Crystal & Space group & Theory & Result \\
\hline
tetragonal Tl2HgGeTe4 & I-42m & r2SCAN+rVV10 & valence-band separation Ev1 − Ev2 0.52 eV \\
La3Au4Zn4 & Immm & r2SCAN meta-GGA & σ_abs/V for a small spherical nanoparticle in water at λ = 400–700 nm 29 μm²/μm³; σ_abs/V for a small spherical nanoparticle in water at λ = 700–1350 nm 4.6 μm²/μm³ \\